Calculations on indium on the cadmium site in CdSO₄·H₂O (space group P2₁/c, #14) with r2SCAN with HSE06 band edges yield a zero phonon line (hole capture at charge -1) of 4.12 eV, a relaxation energy (hole capture at charge -1) of 1.62 eV, a mean phonon energy (hole capture at charge -1) of 67 meV, a lower bound on the Huang Rhys factor (hole capture at charge -1) of 24.2, a classical barrier to nonradiative capture (hole capture at charge -1) of 0.97 eV and an emission peak if radiative (hole capture at charge -1) of 2.50 eV.

Calculations on aluminum on the zinc site in ordered Cd₀.₂₅Zn₀.₇₅O (space group Pmn2₁, #31) (on the 2a site, fractional coordinates 0, 0.82, 0.5) with DD-RSH-CAM (remark: further charges may be stable) yield a transition level above valence band (+1/0) of 3.09 eV and a transition level below conduction band (+1/0) of 0.02 eV.

Calculations on the (001) surface of GeTe (space group Pnma) (ending in Ge over 2 Te, from the bulk band edges) with r2SCAN+rVV10 yield an ionization potential of 4.41 eV.

Calculations on Gaᵢ diffusion in diamond-cubic silicon (+1 charge state) with HSE06 yield a migration barrier (in all three dimensions) of 1.38 eV.

With HSE06, we obtain for FeBa₂SbS₅ (1 0 0) (space group Pnma, #62) (S-terminated, with Sb beneath, from the bulk band edges) an electron affinity of 4.04 eV.

Calculations on La₁₀S₁₉ (1 0 1) (space group P4₂/n, #86) (terminated by S (out of LaS), with half a plane of S, La (out of LaS) and LaS beneath, from the bulk band edges) with r2SCAN yield an electron affinity of 3.94 eV.

With r2SCAN+rVV10 with HSE06 band edges, we obtain for nitrogen on the selenium site in Cd₂MgSe₂S (space group Cmc2₁, #36) (remark: further charges may be stable) a unpaired electrons (charge 0) of 1 and a unpaired electrons (charge -1) of 0.00.

With r2SCAN+rVV10, we obtain for SnY₄Te₃ (1 0 1) (space group I4/mmm, #139) (terminated by half a plane of YTe, with YTe and YSn beneath) a work function of 2.98 eV.

Calculations on AgNiCa₃ (1 0 1̄) (space group P2₁/m, #11) (CaAg-terminated, with Ca beneath) with r2SCAN yield a surface energy of 0.63 J/m².

Calculations on the (001) surface of LuRu3O9 (space group P21/m) (ending in O over 2 Ru) with r2SCAN yield a work function of 5.28 eV.

Calculations on chlorine on the oxygen site in β-bismuth oxide (reduced coordinates (0.18, 0.21, 0.55), position 8e) with r2SCAN with HSE06 band edges yield a transition level above valence band (+1/0) of 2.67 eV and a transition level below conduction band (+1/0) of 0.00 eV.

With r2SCAN+rVV10, we obtain for RhNiSr₂Ge₂ (space group Ibam, #72) a nearest neighbours (Ni–Ge) of 2.37 Å, a nearest neighbours (Rh–Ge) of 2.44 Å and a nearest neighbours (Sr–Ge) of 3.11 Å.